First-principles data

| compound | space group | case | functional | result |
|---|---|---|---|---|
| Ca3SbH(BH4)2 | P21 | gap: HSE06, wavelength: 589, thickness: 500 | r2SCAN with independent particles and HSE06's gap | polarization-dependent absorption edge shift 0.19 eV; optical absorption coefficient α at 589 nm 0.00 per μm; photovoltaic efficiency limit for an absorber thickness of 500 nm 8.0 %; IPA optical dielectric constant 4.61 |
| BaGe2Se5 | Fd-3m | - | r2SCAN+rVV10 with independent particles and HSE06's gap | polarization-dependent absorption edge shift 0.00 eV; optical absorption coefficient α at 589 nm 0.00 per μm |